Relaxed structures from a DFT study of these cases:
- atomic S on the Ti(0001) surface; 1.9 S atoms/nm²
- subsurface interstitial S under the Ti(0001) surface; 1.9 S atoms/nm²
- inward diffusion of S at the Ti(0001) surface; 1.9 S atoms/nm²
- outward diffusion of S at the Ti(0001) surface; 1.9 S atoms/nm²
- the transition state for diffusion of S into the Ti(0001) surface; 1.9 S atoms/nm²

They can include metastable forms, forms that only their symmetry keeps from distorting, and reference structures, such as a clean host or a free molecule. Many lattices were held, and may come from another functional. Learned potentials proposed many of the starting structures, and made any amorphous part.

A slab (1 S and 42 Ti atoms), relaxed in rev-vdW-DF2 with the first 14 atoms held:
43
Lattice="7.7096 0 0 -3.8548 6.6767 0 0 0 25" pbc="T T F"
Ti 6.058 0.318 5.5
Ti 1.101 1.272 5.5
Ti 3.855 2.225 5.5
Ti -1.101 3.179 5.5
Ti 1.652 4.133 5.5
Ti 4.405 5.087 5.5
Ti -0.551 6.041 5.5
Ti 4.406 0.636 7.805
Ti -0.551 1.59 7.805
Ti 2.203 2.543 7.805
Ti 4.956 3.497 7.805
Ti 0 4.451 7.805
Ti 2.753 5.405 7.805
Ti -2.203 6.359 7.805
Ti 6.061 0.321 10.142
Ti 1.097 1.276 10.138
Ti 3.856 2.221 10.142
Ti -1.105 3.181 10.142
Ti 1.652 4.133 10.137
Ti 4.403 5.08 10.138
Ti -0.544 6.043 10.138
Ti 4.408 0.637 12.445
Ti -0.552 1.592 12.445
Ti 2.215 2.553 12.429
Ti 4.956 3.495 12.445
Ti 0.002 4.436 12.43
Ti 2.739 5.412 12.43
Ti -2.203 6.36 12.408
Ti 6.066 0.339 14.812
Ti 1.124 1.289 14.757
Ti 3.868 2.212 14.812
Ti -1.118 3.177 14.812
Ti 1.654 4.136 14.81
Ti 4.383 5.101 14.757
Ti -0.547 6.016 14.758
Ti -2.2 6.363 16.909
Ti 4.378 0.568 16.987
Ti -0.47 1.601 16.988
Ti 2.218 2.544 16.962
Ti 4.912 3.565 16.984
Ti -0.006 4.445 16.964
Ti 2.754 5.422 16.962
S 5.509 1.916 18.62

A slab (1 S and 42 Ti atoms), relaxed in rev-vdW-DF2 with the first 14 atoms held:
43
Lattice="7.7096 0 0 -3.8548 6.6767 0 0 0 25" pbc="T T F"
Ti 6.058 0.318 5.5
Ti 1.101 1.272 5.5
Ti 3.855 2.225 5.5
Ti -1.101 3.179 5.5
Ti 1.652 4.133 5.5
Ti 4.405 5.087 5.5
Ti -0.551 6.041 5.5
Ti 4.406 0.636 7.805
Ti -0.551 1.59 7.805
Ti 2.203 2.543 7.805
Ti 4.956 3.497 7.805
Ti 0 4.451 7.805
Ti 2.753 5.405 7.805
Ti -2.203 6.359 7.805
Ti 6.056 0.314 10.129
Ti 1.115 1.268 10.134
Ti 3.846 2.225 10.144
Ti -1.106 3.193 10.14
Ti 4.396 5.097 10.138
Ti -0.537 6.031 10.144
Ti 1.647 4.123 10.162
Ti 4.43 0.675 12.449
Ti -0.529 1.558 12.399
Ti 4.895 3.486 12.415
Ti 2.746 5.428 12.431
Ti -2.188 6.379 12.42
Ti 2.191 2.512 12.481
Ti -0.01 4.468 12.453
Ti -1.204 3.099 14.642
Ti 4.536 5.106 14.727
Ti 5.987 0.357 14.791
Ti 1.706 4.11 14.773
Ti -0.517 6.126 14.757
Ti 1.013 1.356 14.884
Ti 3.739 2.187 14.928
Ti -0.153 4.36 16.766
Ti 2.91 5.444 16.831
Ti 4.915 3.489 16.939
Ti -2.129 6.434 16.935
Ti -0.676 1.651 16.974
Ti 4.408 0.496 17.15
Ti 2.114 2.732 17.186
S 1.303 5.027 18.502

A slab (1 S and 42 Ti atoms), relaxed in rev-vdW-DF2 with the first 14 atoms held:
43
Lattice="7.7096 0 0 -3.8548 6.6767 0 0 0 25" pbc="T T F"
Ti 6.058 0.318 5.5
Ti 1.101 1.272 5.5
Ti 3.855 2.225 5.5
Ti -1.101 3.179 5.5
Ti 1.652 4.133 5.5
Ti 4.405 5.087 5.5
Ti -0.551 6.041 5.5
Ti 4.406 0.636 7.805
Ti -0.551 1.59 7.805
Ti 2.203 2.543 7.805
Ti 4.956 3.497 7.805
Ti 0 4.451 7.805
Ti 2.753 5.405 7.805
Ti -2.203 6.359 7.805
Ti 6.053 0.323 10.14
Ti 1.102 1.262 10.14
Ti 3.856 2.221 10.137
Ti -1.091 3.18 10.139
Ti 1.652 4.133 10.137
Ti 4.409 5.086 10.137
Ti -0.549 6.039 10.151
Ti -0.547 1.587 12.43
Ti 2.198 2.543 12.419
Ti 4.963 3.483 12.416
Ti 2.763 5.408 12.415
Ti 4.398 0.621 12.455
Ti -0.001 4.461 12.456
Ti -2.187 6.351 12.454
Ti 6.038 0.331 14.776
Ti 1.1 1.226 14.78
Ti 3.867 2.2 14.763
Ti -1.062 3.182 14.78
Ti 1.64 4.124 14.765
Ti 4.417 5.087 14.757
Ti -0.545 6.031 14.884
Ti -0.542 1.577 16.939
Ti 2.209 2.504 16.89
Ti 4.98 3.495 16.883
Ti 2.742 5.398 16.883
Ti 4.407 0.641 17.095
Ti 0.033 4.436 17.105
Ti -2.212 6.32 17.093
S -0.549 6.036 18.81

A slab (1 S and 42 Ti atoms), relaxed in rev-vdW-DF2 with the first 14 atoms held:
43
Lattice="7.7096 0 0 -3.8548 6.6767 0 0 0 25" pbc="T T F"
Ti 6.058 0.318 5.5
Ti 1.101 1.272 5.5
Ti 3.855 2.225 5.5
Ti -1.101 3.179 5.5
Ti 1.652 4.133 5.5
Ti 4.405 5.087 5.5
Ti -0.551 6.041 5.5
Ti 4.406 0.636 7.805
Ti -0.551 1.59 7.805
Ti 2.203 2.543 7.805
Ti 4.956 3.497 7.805
Ti 0 4.451 7.805
Ti 2.753 5.405 7.805
Ti -2.203 6.359 7.805
Ti 1.105 1.277 10.134
Ti 3.842 2.215 10.136
Ti -1.075 3.167 10.123
Ti 4.4 5.112 10.143
Ti -0.562 6.034 10.132
Ti 6.064 0.296 10.15
Ti 1.675 4.149 10.161
Ti 4.434 0.609 12.444
Ti -0.537 1.562 12.441
Ti 4.998 3.514 12.351
Ti -0.022 4.474 12.429
Ti 2.116 2.517 12.476
Ti 2.791 5.356 12.517
Ti -2.193 6.382 12.472
Ti 3.81 2.361 14.562
Ti -1.094 3.08 14.735
Ti 6.032 0.388 14.751
Ti 1.524 4.098 14.769
Ti 4.626 5.043 14.802
Ti -0.541 6.116 14.761
Ti 1.032 1.148 14.907
S 2.973 1.201 16.434
Ti 2.826 5.252 16.744
Ti 4.723 3.192 16.932
Ti -0.368 4.408 16.931
Ti -0.716 1.509 17.094
Ti -2.323 6.162 17.314
Ti 1.683 2.867 17.423
Ti 4.679 0.059 17.533

A slab (1 S and 42 Ti atoms), relaxed in rev-vdW-DF2 with the first 14 atoms held:
43
Lattice="7.7096 0 0 -3.8548 6.6767 0 0 0 25" pbc="T T F"
Ti 6.058 0.318 5.5
Ti 1.101 1.272 5.5
Ti 3.855 2.225 5.5
Ti -1.101 3.179 5.5
Ti 1.652 4.133 5.5
Ti 4.405 5.087 5.5
Ti -0.551 6.041 5.5
Ti 4.406 0.636 7.805
Ti -0.551 1.59 7.805
Ti 2.203 2.543 7.805
Ti 4.956 3.497 7.805
Ti 0 4.451 7.805
Ti 2.753 5.405 7.805
Ti -2.203 6.359 7.805
Ti -1.153 3.27 10.124
Ti 1.599 4.043 10.124
Ti -0.446 6.04 10.124
Ti 6.027 0.338 10.167
Ti 1.134 1.287 10.167
Ti 3.855 2.225 10.208
Ti 4.403 5.05 10.166
Ti -0.593 1.733 12.33
Ti 2.651 5.295 12.33
Ti -2.057 6.324 12.33
Ti 4.431 0.652 12.541
Ti 2.205 2.513 12.541
Ti 4.93 3.51 12.541
Ti 0 4.451 12.463
S 0 0 13.742
Ti -1.11 3.155 14.898
Ti 1.675 4.135 14.897
Ti -0.566 6.057 14.898
Ti 3.855 2.224 14.986
Ti 5.923 0.335 15.199
Ti 1.186 1.376 15.201
Ti 4.455 4.958 15.198
Ti 0.001 4.449 16.998
Ti -0.561 1.636 17.217
Ti 2.717 5.371 17.216
Ti -2.157 6.339 17.216
Ti 4.215 0.643 17.269
Ti 2.305 2.702 17.27
Ti 5.043 3.328 17.27

A slab (1 S and 42 Ti atoms), relaxed in rev-vdW-DF2 with the first 14 atoms held:
43
Lattice="7.7096 0 0 -3.8548 6.6767 0 0 0 25" pbc="T T F"
Ti 6.058 0.318 5.5
Ti 1.101 1.272 5.5
Ti 3.855 2.225 5.5
Ti -1.101 3.179 5.5
Ti 1.652 4.133 5.5
Ti 4.405 5.087 5.5
Ti -0.551 6.041 5.5
Ti 4.406 0.636 7.805
Ti -0.551 1.59 7.805
Ti 2.203 2.543 7.805
Ti 4.956 3.497 7.805
Ti 0 4.451 7.805
Ti 2.753 5.405 7.805
Ti -2.203 6.359 7.805
Ti 5.956 0.18 10.067
Ti 1.227 1.278 10.109
Ti -0.58 6.116 10.093
Ti 3.909 2.317 10.225
Ti -1.158 3.274 10.155
Ti 1.651 4.105 10.164
Ti 4.38 5.129 10.265
Ti -0.553 1.374 12.037
Ti 4.39 0.744 12.422
Ti 0.005 4.691 12.36
Ti 2.16 2.627 12.537
Ti -2.158 6.422 12.477
Ti 2.706 5.37 12.558
Ti 5.156 3.458 12.775
S -0.128 2.815 13.798
Ti 6.061 0.836 14.65
Ti 4.405 5.277 14.901
Ti -0.469 6.286 14.923
Ti 3.746 2.573 14.989
Ti 1.504 4.299 14.96
Ti 1.111 1.313 15.15
Ti -1.302 3.566 15.696
Ti 2.716 5.836 16.883
Ti 4.494 1.067 16.978
Ti 2.018 2.827 17.147
Ti -2.134 6.343 17.133
Ti -0.526 1.65 17.388
Ti 0.172 4.943 17.397
Ti 4.499 3.845 17.497

A slab (1 S and 42 Ti atoms), relaxed in rev-vdW-DF2 with the first 14 atoms held:
43
Lattice="7.7096 0 0 -3.8548 6.6767 0 0 0 25" pbc="T T F"
Ti 6.058 0.318 5.5
Ti 1.101 1.272 5.5
Ti 3.855 2.225 5.5
Ti -1.101 3.179 5.5
Ti 1.652 4.133 5.5
Ti 4.405 5.087 5.5
Ti -0.551 6.041 5.5
Ti 4.406 0.636 7.805
Ti -0.551 1.59 7.805
Ti 2.203 2.543 7.805
Ti 4.956 3.497 7.805
Ti 0 4.451 7.805
Ti 2.753 5.405 7.805
Ti -2.203 6.359 7.805
Ti 6.038 0.299 10.142
Ti 1.118 1.264 10.135
Ti 3.865 2.22 10.131
Ti -1.105 3.208 10.123
Ti -0.559 6.042 10.133
Ti 1.667 4.147 10.151
Ti 4.382 5.1 10.161
Ti -0.586 1.615 12.35
Ti 2.21 2.583 12.447
Ti 4.949 3.466 12.427
Ti 0.019 4.479 12.441
Ti 4.378 0.633 12.47
Ti 2.777 5.459 12.516
Ti -2.136 6.296 12.481
Ti 1.004 1.167 14.564
Ti -1.018 3.24 14.733
Ti 5.985 0.532 14.792
Ti 3.785 2.195 14.758
Ti 1.601 4.078 14.757
Ti 4.491 4.998 14.773
Ti -0.411 6.042 14.914
S 2.432 1.025 16.437
Ti 2.835 5.555 16.747
Ti -0.177 1.554 16.929
Ti 5.171 3.223 16.921
Ti 0.143 4.359 17.108
Ti 4.647 0.648 17.312
Ti -2.24 5.765 17.437
Ti 2.563 3.076 17.535

A slab (1 S and 42 Ti atoms), relaxed in rev-vdW-DF2 with the first 14 atoms held:
43
Lattice="7.7096 0 0 -3.8548 6.6767 0 0 0 25" pbc="T T F"
Ti 6.058 0.318 5.5
Ti 1.101 1.272 5.5
Ti 3.855 2.225 5.5
Ti -1.101 3.179 5.5
Ti 1.652 4.133 5.5
Ti 4.405 5.087 5.5
Ti -0.551 6.041 5.5
Ti 4.406 0.636 7.805
Ti -0.551 1.59 7.805
Ti 2.203 2.543 7.805
Ti 4.956 3.497 7.805
Ti 0 4.451 7.805
Ti 2.753 5.405 7.805
Ti -2.203 6.359 7.805
Ti 6.093 0.312 10.099
Ti 1.072 1.256 10.125
Ti 1.616 4.195 10.142
Ti -0.583 5.997 10.137
Ti 3.868 2.229 10.174
Ti -1.084 3.163 10.184
Ti 4.42 5.08 10.156
Ti 4.49 0.459 12.33
Ti 2.087 2.595 12.318
Ti 2.829 5.439 12.436
Ti -0.636 1.613 12.491
Ti 4.974 3.585 12.476
Ti -0.042 4.387 12.533
Ti -2.117 6.498 12.464
Ti 3.664 1.956 14.384
Ti 6.113 0.369 14.824
Ti 0.962 1.576 14.821
Ti 1.953 4.177 14.769
Ti 4.534 5.363 14.774
Ti -0.36 5.975 14.791
Ti -1.362 3.168 15.09
S 4.072 3.447 16.154
Ti 4.601 1.11 16.876
Ti 0.299 4.45 16.923
Ti -1.896 6.657 16.888
Ti 2.968 5.482 17.054
Ti -0.484 1.703 17.216
Ti 2.136 2.612 17.316
Ti -2.143 4.039 17.823

A slab (1 S and 42 Ti atoms), relaxed in rev-vdW-DF2 with the first 14 atoms held:
43
Lattice="7.7096 0 0 -3.8548 6.6767 0 0 0 25" pbc="T T F"
Ti 6.058 0.318 5.5
Ti 1.101 1.272 5.5
Ti 3.855 2.225 5.5
Ti -1.101 3.179 5.5
Ti 1.652 4.133 5.5
Ti 4.405 5.087 5.5
Ti -0.551 6.041 5.5
Ti 4.406 0.636 7.805
Ti -0.551 1.59 7.805
Ti 2.203 2.543 7.805
Ti 4.956 3.497 7.805
Ti 0 4.451 7.805
Ti 2.753 5.405 7.805
Ti -2.203 6.359 7.805
Ti 6.059 0.323 10.134
Ti 1.086 1.26 10.135
Ti 3.88 2.211 10.122
Ti 1.644 4.159 10.144
Ti 4.391 5.081 10.133
Ti -1.079 3.195 10.161
Ti -0.547 6.017 10.152
Ti 2.24 2.558 12.349
Ti 4.417 0.604 12.442
Ti 4.929 3.517 12.426
Ti -2.175 6.331 12.448
Ti -0.641 1.56 12.472
Ti 0.036 4.4 12.523
Ti 2.76 5.425 12.469
Ti 1.046 1.411 14.564
Ti 3.855 2.117 14.732
Ti -1.237 3.142 14.764
Ti 1.877 4.082 14.801
Ti 4.412 5.159 14.756
Ti -0.58 6.108 14.756
Ti 5.988 0.189 14.91
S 0.229 0.237 16.439
Ti 0.072 4.283 16.734
Ti 1.965 2.232 16.928
Ti 4.574 3.452 16.922
Ti 4.236 0.549 17.101
Ti 2.621 5.217 17.315
Ti -1.083 1.904 17.404
Ti -1.924 5.763 17.546

A slab (1 S and 42 Ti atoms), relaxed in rev-vdW-DF2 with the first 14 atoms held:
43
Lattice="7.7096 0 0 -3.8548 6.6767 0 0 0 25" pbc="T T F"
Ti 6.058 0.318 5.5
Ti 1.101 1.272 5.5
Ti 3.855 2.225 5.5
Ti -1.101 3.179 5.5
Ti 1.652 4.133 5.5
Ti 4.405 5.087 5.5
Ti -0.551 6.041 5.5
Ti 4.406 0.636 7.805
Ti -0.551 1.59 7.805
Ti 2.203 2.543 7.805
Ti 4.956 3.497 7.805
Ti 0 4.451 7.805
Ti 2.753 5.405 7.805
Ti -2.203 6.359 7.805
Ti 1.087 1.282 10.146
Ti 3.862 2.219 10.147
Ti 1.65 4.132 10.116
Ti 4.389 5.064 10.137
Ti -0.528 6.046 10.133
Ti 6.05 0.335 10.151
Ti -1.113 3.185 10.152
Ti 2.278 2.588 12.417
Ti 0.018 4.409 12.425
Ti 2.681 5.456 12.43
Ti -2.199 6.307 12.381
Ti 4.371 0.679 12.476
Ti -0.584 1.582 12.483
Ti 4.941 3.47 12.502
Ti 1.213 1.255 14.572
Ti 1.642 4.086 14.739
Ti 4.271 5.121 14.662
Ti -0.553 5.98 14.677
Ti -1.107 3.29 14.792
Ti 6.02 0.286 14.852
Ti 3.936 2.334 15.059
S 0.268 0.243 16.55
Ti 1.813 2.257 16.939
Ti -2.005 5.147 16.905
Ti 4.166 0.456 16.988
Ti 6.438 1.966 17.092
Ti 2.694 5.037 17.066
Ti 0.192 4.34 17.325
Ti 4.237 3.068 17.792

A slab (1 S and 42 Ti atoms), relaxed in rev-vdW-DF2 with the first 14 atoms held:
43
Lattice="7.7096 0 0 -3.8548 6.6767 0 0 0 25" pbc="T T F"
Ti 6.058 0.318 5.5
Ti 1.101 1.272 5.5
Ti 3.855 2.225 5.5
Ti -1.101 3.179 5.5
Ti 1.652 4.133 5.5
Ti 4.405 5.087 5.5
Ti -0.551 6.041 5.5
Ti 4.406 0.636 7.805
Ti -0.551 1.59 7.805
Ti 2.203 2.543 7.805
Ti 4.956 3.497 7.805
Ti 0 4.451 7.805
Ti 2.753 5.405 7.805
Ti -2.203 6.359 7.805
Ti 6.041 0.423 10.096
Ti 1.089 1.245 10.143
Ti 1.586 4.063 10.138
Ti 3.841 2.25 10.195
Ti -1.118 3.187 10.17
Ti 4.497 5.053 10.164
Ti -0.474 6.079 10.172
Ti 2.702 5.457 12.167
Ti -0.104 4.458 12.429
Ti -2.181 6.375 12.416
Ti 4.45 0.704 12.505
Ti -0.495 1.601 12.474
Ti 2.22 2.481 12.485
Ti 5.005 3.428 12.552
S 3.21 4.159 14.069
Ti 2.393 6.484 14.616
Ti -0.335 6.043 14.827
Ti 1.125 0.904 14.86
Ti 1.045 3.671 14.881
Ti 3.679 2.126 15.197
Ti -1.304 2.419 15.164
Ti -2.51 4.759 15.239
Ti 2.83 4.763 16.586
Ti 4.799 0.345 16.955
Ti -0.438 0.858 17.147
Ti -0.299 4.269 17.052
Ti 1.888 2.353 17.158
Ti -1.797 6.314 17.228
Ti 4.907 3.131 17.433
